Calculated properties

PBE+D3(BJ) run on SnCdO2 [I4mm, #107] finished: E − E(Cm order, 100% unlike pairs) = 10.65 meV atom⁻¹
PET-MAD-S 1.6 (machine-learned potential) run on Ag2CuAl [P2/m, #10] finished: E − E(Cm order, 100% unlike pairs) = 13.13 meV atom⁻¹